Q: What does rev-vdW-DF2 give for W(CH3)3 adsorbed on W(110)?
A: The shortest bond from adsorbate W to surface W is 2.49 Å, the shortest C-W distance (adsorbate C, surface W) is 2.37 Å, the shortest H-W distance (adsorbate H, surface W) is 2.04 Å, the longest W–C bond in the adsorbed species is 2.23 Å and the d(C–H) in the adsorbate is 1.16 Å.